Simulation summary

| compound | space group | functional | distance to the next valence band [eV] |
|---|---|---|---|
| In2 Mg1 Po4 | I-42m, #121 | r2SCAN+rVV10 | 0.00 |
| At1 Fr1 O6 Pt1 | P312, #149 | r2SCAN meta-GGA | 0.05 |
| NaYZnSe3 (sodium yttrium zinc selenide) | P2_1/m, #11 | r2SCAN+rVV10 | 0.00 |
| PrAlH6 (praseodymium aluminum hydride) | R-3m, #166 | r2SCAN meta-GGA | 0.11 |
| LaCuTe2 (lanthanum copper telluride) | P2/m, #10 | r2SCAN+rVV10 | 0.00 |
| 2H-BaNiO3 | P6_3/mmc, #194 | r2SCAN+U | 0.00 |
| SrCaZnSbAs | Cmc21 | r2SCAN+rVV10 | 0.14 |
| Ba2 S2 Se2 Zr1 | I4/mmm, #139 | r2SCAN+rVV10 | 0.05 |
| Hf2 La2 O5 Se2 | I4/mmm, #139 | r2SCAN meta-GGA | 0.00 |
| Br6 Cd1 I2 Tl6 | Fm-3m, #225 | r2SCAN+rVV10 | 0.00 |
| C10H11N3O3 | Cc, #9 | r2SCAN+rVV10 | 0.00 |
| Cs2Au2P2S6 | C2/m | r2SCAN+rVV10 | 0.16 |
| K2P3 (potassium phosphide) | Fddd, #70 | r2SCAN+rVV10 | 0.00 |
| NaIn2AlF6 | Fm-3m | r2SCAN meta-GGA | 0.00 |
| FrLuO2 | P63/mmc | r2SCAN meta-GGA | 0.18 |
| BaNd2PtO5 | P4/mbm | r2SCAN meta-GGA | 0.03 |
| BaHoAuTe3 (barium holmium gold telluride) | Cmcm, #63 | r2SCAN+rVV10 | 0.10 |
| C6H16ClN | P31c | r2SCAN+rVV10 | 0.00 |
| Ag1 Mg1 O4 P1 | I-4, #82 | r2SCAN meta-GGA | 0.39 |
| C18H10Cl2N2O | P-1, #2 | r2SCAN+rVV10 | 0.13 |
| BaWO4 (barium tungsten oxide) | I4_1/amd, #141 | r2SCAN meta-GGA | 0.00 |
| As4 Cl1 Cu1 S3 | Pbcm, #57 | r2SCAN+rVV10 | 0.01 |
| Bi3TaO7 (bismuth tantalum oxide) | P-1, #2 | r2SCAN meta-GGA | 0.30 |
| C12H18Cl4N2 | P-1, #2 | r2SCAN+rVV10 | 0.01 |